Computed values

Calculations on RuAl (CsCl prototype) with Ru-for-Al substitution at the asymmetric (3 -4 0)/(2 -11 10) CSL boundary (Σ75, 52.2°) (lowest-energy candidate structure, antisites per unit area: 1.5 nm⁻²) with RPBE (remark: not checked against measurements) yield a ⟨E_seg⟩ per antisite atom (bulk RuAl substitutional reference, negative if bound) of -0.63 eV.